Calculated properties

PdAu₂ (I4/mmm, #139), neutral vacant Au site (Vac_{Au}), 27-atom simulation cell, Au-rich chemical potentials by PET-OMat-S (machine-learned potential) -> energy of formation 1.00 eV
t-BaSnF₄, freestanding sheet, 2L by PBE+D3(BJ) (remark: doubtful) -> mean interlayer spacing ⟨d⟩ 10.81 Å
(100) TiMoC surface (I4̄m2, #119), t_film = 8.5 Å by LDA -> density of states N(E) averaged over approximately E_F ± 0.2 eV 0.794 states/eV per atom
rhombohedral BaTiO₃ (R3m, #160), +1% biaxial strain in the (0001) plane by PBE -> computed widest DOS gap near the Fermi level E_F 2.397 eV, computed energy of the lowest unoccupied state relative to the highest occupied state 2.397 eV [experiment: unstrained BaTiO3 (P4mm): band gap 3.4 eV]
Pd (Fm-3m), neutral H interstitial, 27-atom cell, from the pure elements by AM05 (remark: doubtful: it includes the strain energy of another functional's geometry) -> energy of formation -0.41 eV
WMoTe₄ (Cm, #8), freestanding sheet, 2L by optB88-vdW -> computed electronic band gap 1.06 eV
MoS2, neutral Mo-on-S antisite in a sheet, 36-atom cell by PBE (remark: doubtful) -> VBM depth below vacuum 4.73 eV
Zr2Ag (I4/mmm) by PET-MAD-S 1.6 (machine-learned potential) -> ΔE_f -0.10 eV per atom